HSE06 run on As atom jumping along the 146° Si³⁺–O–Si³⁺ linkage at site 21 of a roughened Si(001)–SiO₂ interface finished: formation energy with respect to the atom in crystalline silicon = 4.42 eV, energy difference for the hop (final minus initial) = -0.570 eV, hopping barrier = 0 eV
r2SCAN (CP2K, relaxed) run on Ge moving along the O-Si⁴⁺-O linkage at the boundary of SiO₂ with (110)-oriented silicon (structure D, around site 16, 129° and 152° Si-O-Si bridges) finished: formation energy with respect to the atom in crystalline silicon = 3.49 eV